Simulation summary

formula  symmetry  functional  spin-fluctuation repulsion parameter μₛ
trigonal Fe2Si3  P-3m1  DFT-LDA  0.38